{"compound": "ZnY2SiN4", "space_group": "#121", "method": "r²SCANh", "calculated band gap [eV]": 1.8}
{"compound": "Cd2Zn4STe2Se3", "space_group": "Cm", "method": "B1WC", "calculated band gap [eV]": 1.7}